Compound & Case & Functional & Remark & Arrhenius activation energy of the reaction from the adsorbed state at 250 °C [eV] & Common logarithm of the forward reaction rate coefficient (per second, from the adsorbed state) at 250 °C & log10 of the rate constant of the reverse reaction in s⁻¹ at 250 °C & log10 of the reactive sticking coefficient at 250 °C \\
\hline
amorphous SiO$_{2}$ with a methylated surface, used as a model of SiOCH, having 2.8 Si-CH$_{3}$ and 1.4 OH per square nanometer & reaction OH* + OctSH → C8H17S* + H2O (OctSH = 1-octanethiol), A = 2.90 nm², P = 10 Pa & transition-state theory on HSE06-D3(BJ)//r2SCAN+rVV10 & r2SCAN+rVV10 missed its lab check on sticking probabilities; one patch of a glass that a learned potential made; the slab may have a lower form & 1.54 & -3.7 & 5.2 & -13.8 \\